Calculations on TaPd8Al2 (space group Immm) with r²SCAN yield a 5d orbital population per Ta atom (occupied states) of 3.6, an occupied Ta 5d band centre relative to EF of -3.36 eV, a 4d orbital population per Pd atom (occupied states) of 9.3, an occupied Pd 4d band centre relative to EF of -3.27 eV, a 3p orbital population per Al atom (occupied states) of 2.1 and an occupied Al 3p band centre relative to EF of -3.60 eV.

Calculations on VMn3Ga2C2 (space group P3m1) with r²SCAN yield a plasma frequency ωp of 2.06 eV, a vF,rms of 2.80 ×10⁵ m/s, a ρ·λ of 37.2 ×10⁻¹⁶ Ω m², a smallest principal plasma frequency of 0.91 eV, an ωp,max of 2.44 eV and a product of resistivity and electron mean free path along the most favourable axis of 26.9 ×10⁻¹⁶ Ω m².

Calculations on SrCuIrO5 (space group C2/c) with r2SCAN+U yield a Bader volume averaged over Sr sites of 16.2 Å^3, a Bader volume averaged over Cu sites of 11.2 Å^3, a Bader volume averaged over Ir sites of 10.6 Å^3 and a Bader volume averaged over O sites of 12.7 Å^3.

With r2SCAN+U, we obtain for Cu3RuO6 (space group R-3) a magnetic moment per atom of 0.10 μB/atom.

With r²SCAN, we obtain for Rb3Ag2PdF9 (space group P-3m1) a dNN(Pd–F) of 2.03 angstrom, a dNN(Ag–F) of 2.22 angstrom and a dNN(Rb–F) of 2.95 angstrom.

Calculations on CrAg7 (space group Fm-3m) with r²SCAN yield a reflectance (λ = 450 nm) of 74 %, a reflectance (λ = 550 nm) of 76 %, a reflectance (λ = 633 nm) of 79 % and a reflectance (λ = 650 nm) of 80 %.

With r²SCAN, we obtain for Fe2Ni9Zn (space group P4/mmm) an average volume per atom of 10.9 Å^3/atom.

With r2SCAN shifted to the HSE06 gap, we obtain for PdP2 (space group C2/c) a computed E_onset − Eg of 0.39 eV, a threshold energy for direct absorption of 10 per micrometer of 1.52 eV, an α_dir(589 nm) of 34 per μm and a maximum theoretical PV efficiency for a 0.5-micrometer-thick absorber (direct absorption only) of 21.4 %.